First-principles data

| compound | case | method | remark | enthalpy relative to the separated reactants at 298 K [kJ mol⁻¹] |
|---|---|---|---|---|
| reactant complex of the gas-phase oxygen transfer RhCl(PF3) + N2O → RhOCl(PF3) + N2 | spin multiplicity 3 | PW6B95-D3(BJ)//ωB97X-D3(BJ) | not checked against measurements | -23.4 |
| intermediate of the gas-phase ligand exchange Ir(Me-amd)(CO)2 + BH3 → IrH(CO)2 + BH2N(C(CH3)(NCH3))(CH3) | singlet, with both the old and the new bonds; Me-amd: N,N'-dimethylacetamidinate | PW6B95-D3(BJ)//ωB97X-D3(BJ) | not checked against measurements | -228.6 |
| reactant complex of the gas-phase ligand exchange SiH3N(CH3)2 + Zn(C2H5)2 → SiH3CH2CH3 + Zn(N(CH3)2)(C2H5) | spin multiplicity 1 | ωB97M-V//ωB97X-D3(BJ) | not checked against measurements | -31.7 |
| reactant complex of the gas-phase ligand exchange Ni(EtCp)2 + AlH3 → NiH(EtCp) + AlH2(EtCp) | spin multiplicity 3 | ωB97M-V//ωB97X-D3(BJ) | not checked against measurements | -57.5 |
| pre-reaction complex of the gas-phase protolysis MoO₂F₂ + CH₃OH → MoO₂(CH₃O)F + HF | spin multiplicity 1 | PW6B95-D3(BJ)//ωB97X-D3(BJ) | not checked against measurements | -56.3 |
| reactant complex of the gas-phase reaction CoCp(CO)2 + Si(OH)(NH2)3 → Co(OSi(NH2)3)(CO)2 + CpH | singlet; second reactant: a molecular model of a silanol on nitride; surface modeled: silicon nitride | ωB97M-V//ωB97X-D3(BJ) | not checked against measurements | -26.0 |
| reactant complex of the gas-phase reaction Al(CH3CH(CH3)O)(CH3)2 + Si(OH)(CH3)(OSiH3)2 → Al(OSi(CH3)(OSiH3)2)(CH3CH(CH3)O)(CH3) + CH4 | singlet; second reactant: a molecular model of a silanol beside a methyl; surface modeled: a low-k organosilicate | r2SCAN-D4//ωB97X-D3(BJ) | not checked against measurements | -94.3 |
| the product complex of the gas-phase silylation MoF5 + SiH4 → Mo(SiH3)F4 + HF | doublet | ωB97M-V//ωB97X-D3(BJ) | not checked against measurements | 39.1 |
| reactant complex of the gas-phase reaction Si(CH3)3(N(CH3)2) + HOSiH2OSiH2OH → Si(CH3)3(OSiH2OSiH2OH) + HN(CH3)2 | singlet; second reactant: a molecular model of a pair of neighbouring silanols; surface modeled: silica | PW6B95-D3(BJ)//ωB97X-D3(BJ) | not checked against measurements | -46.1 |
| pre-reaction complex of the gas-phase protolysis TiI₄ + CH₃OH → Ti(CH₃O)I₃ + HI | spin multiplicity 1 | ωB97M-V//ωB97X-D3(BJ) | not checked against measurements | -45.0 |
| reactant complex of the gas-phase ligand exchange ScCp2Cl + BH3 → ScHCp2 + BH2Cl | spin multiplicity 1 | PBE0-D3(BJ)//ωB97X-D3(BJ) | not checked against measurements | -77.6 |
| pre-reaction complex of the gas-phase protolysis TiF₄ + CH₃CH(CH₃)OH → Ti(CH₃CH(CH₃)O)F₃ + HF | spin multiplicity 1 | ωB97M-V//ωB97X-D3(BJ) | not checked against measurements | -64.4 |
| reactant complex of the gas-phase reaction Al(CH3CH(CH3)O)(CH3)2 + Si(O)(OSiH3)3 → Al(CH3C(CH3)O)(CH3)2 + Si(OH)(OSiH3)3 | doublet; second reactant: a molecular model of a non-bridging oxygen, which is an Si-O radical; surface modeled: silica | PW6B95-D3(BJ)//ωB97X-D3(BJ) | not checked against measurements | -286.7 |
| intermediate in the gas-phase formation of InHCl₂ and AlH₂Cl from InCl₃ and AlH₃ via ligand exchange | singlet, with both the reactant and the product bonds | ωB97M-V//ωB97X-D3(BJ) | not checked against measurements | -135.8 |
| prereactive complex in the gas-phase abstraction reaction of NiCl₂ with CH₃ forming NiCl and CH₃Cl | doublet spin state | PBE0-D3(BJ)//ωB97X-D3(BJ) | not checked against measurements; spin-contaminated | -113.5 |
| product complex of the gas-phase reaction Al(CH3CH(CH3)O)(CH3)2 + Si(OCH3)(OSiH3)3 → Al(OSi(OSiH3)3)(CH3)2 + CH3CH(CH3)OCH3 | singlet; second reactant: a molecular model of a methoxy group; surface modeled: silica | r2SCAN-D4//ωB97X-D3(BJ) | not checked against measurements | -147.4 |